When the vacancy–F complex (V_Ga–F_O) in beta-gallium sesquioxide (charge 0, spin 1, on the Ga site with 4 O at a mean 1.84 Å and the O site with 3 Ga at a mean 1.91 Å, about C1 symmetry, nucleus: Ga with 4 O at 1.83 to 1.86 Å, 6.23 Å from the atom with the most spin) is calculated with HSE06 hybrid DFT (remark: the isotropic part lacks core polarization), the Fermi contact term for ⁶⁹Ga is -26.5 MHz and the dipolar hyperfine coupling T(⁶⁹Ga) (A∥ = A_iso + 2T) is 0.59 MHz.
When Sb at the Ga position in gallium mononitride (charge +1, spin 1/2, about C3v symmetry, nucleus: Ga with 4 N at 1.94 to 1.98 Å, 7.34 Å from the atom with the most spin) is calculated with DD-PBE0 on HSE06 geometries (remark: the isotropic part lacks core polarization), the Fermi contact term for ⁶⁹Ga is 8.24 MHz and the dipolar hyperfine coupling T(⁶⁹Ga) (A∥ = A_iso + 2T) is 0.27 MHz.
We ran r2SCAN on HSE06 geometries on W on In's site next to a vacancy of In in InGaZnO4 in P2/m (Ga and Zn ordered in rows, charge +1, spin 1/2, on the In site with 6 O at a mean 2.19 Å and the In site with 6 O at a mean 2.19 Å, about C1 symmetry, nucleus: Ga with 5 O at 1.87 to 2.16 Å, 4.78 Å from the atom with the most spin) (remark: the isotropic part lacks core polarization; in a test radical the isotropic part was over 25% off the all-electron value) and found that its Fermi contact term for ⁶⁹Ga is -8.29 MHz and its dipolar hyperfine coupling T(⁶⁹Ga) (A∥ = A_iso + 2T) is 0.32 MHz.